{"compound": "AgGeMg2Te4", "space_group": "I-42m, #121", "system": "V_Ag^{0} center, supercell size: 32 atoms", "method": "DFT (PBEsol)", "density of states within about 0.4 eV of the Fermi level [states/eV per atom]": 0.285}
{"compound": "AsGa3N2", "space_group": "P3m1, #156", "system": "V_As^{0} center (site 1 of 2), supercell size: 36 atoms", "method": "r2SCAN+SOC", "density of states within about 0.4 eV of the Fermi level [states/eV per atom]": 0.056}
{"compound": "Co4ScZn", "space_group": "F-43m, #216", "system": "Co_Sc^{0} center, supercell size: 24 atoms", "method": "HSE06 hybrid DFT", "density of states within about 0.4 eV of the Fermi level [states/eV per atom]": 0.370, "spin polarisation near the Fermi level [%]": -21.19, "net spin moment of the cell [μB]": 27.65, "largest spin moment on one atom [μB]": 2.239}
{"compound": "L12 Pd3V", "system": "Pt_Pd center, on 1 of 24 sublattice sites", "method": "r2SCAN+rVV10", "remark": "doubtful: the cells may be in different spin or electronic states, so their differences needn't come from the stated change", "density of states within about 0.4 eV of the Fermi level [states/eV per atom]": 0.943, "spin polarisation near the Fermi level [%]": 54.46, "largest spin moment on one atom [μB]": 1.694}